First-principles data

formula	symmetry	method	result
BiNa2CsCl6	R3, no. 146	r2SCAN+rVV10	average Bader volume per Cs atom 38.7 Å^3; average Bader volume per Na atom 9.2 Å^3; average Bader volume per Bi atom 21.5 Å^3; average Bader volume per Cl atom 35.1 Å^3
In3MnCl5	I4/mcm, no. 140	HSE	theoretical VBM–CBM gap 2.51 eV